Simulation summary

Calculations on the reaction SiMe2(nOct)(NMe2) → C12H28NSi* + H* (by C-H scission, on the surface's metal atoms; SiMe2(nOct)(NMe2) = (dimethylamino)dimethyl(octyl)silane) on clean TiN(100) surface (1.78 nm² cell) with r²SCAN+rVV10 (remark: not checked against measurements) yield a ΔE, separated reactants → adsorbed products of -1.18 eV. Calculations on Si2Cl6 adsorbed on a full inhibitor layer of butanethiol (bound by BuSH → C4H9S* + ½ H2; 6.1 per nm²) on clean W(110) surface (1.48 nm² cell, gas at 10 Pa) with transition-state theory on optB88-vdW//r²SCAN+rVV10 (remark: not checked against measurements; with estimated vibrations) yield a log10 of the fractional coverage of physisorbed or chemisorbed intact molecules in equilibrium with the gas at 400 °C, not counting reactions of -10.2. With ωB97M-V//r²SCAN+rVV10, we obtain for the reaction Hf(NMe2)4 → HfC8H24N4(H)* (in which the surface's O-H bond parts, with what it took from the surface in brackets; Hf(NMe2)4 = tetrakis(dimethylamido)hafnium) at a full inhibitor layer of butyl(dimethylamino)dimethylsilane (bound by SiMe2(nBu)(NMe2) + H* → SiC6H15* + C2H7N; 2.5 per nm²), less one molecule per cell, on a-HfO2 with an OH site density of 6.7 sites/nm² (1.19 nm² cell) (remark: not checked against measurements; one patch of a glass that a learned potential made) a ΔE‡ relative to the separated reactants of -0.63 eV, an activation barrier from the adsorbed state of 0.22 eV and a ΔE, separated reactants → adsorbed products of -1.87 eV. Calculations on the reaction Ru(EtCp)2 → Ru(EtCp)* + EtCp* (Ru(EtCp)2 = bis(ethylcyclopentadienyl)ruthenium) at a full inhibitor layer of butyltrihydroxysilane (bound by Si(nBu)(OH)3 → SiC4H11O3* + ½ H2; 5.4 per nm²), less one molecule per cell, on bare Cu(111) (1.48 nm² cell) with r²SCAN+rVV10 (remark: not checked against measurements; a surface atom is drawn up, over an unknown barrier; from a constrained structure, not a true saddle; the inhibitors move aside, over an unknown barrier; the reference layer relaxed to a lower form) yield a ΔE‡ relative to the separated reactants of 3.67 eV and an activation barrier from the adsorbed state of 4.22 eV.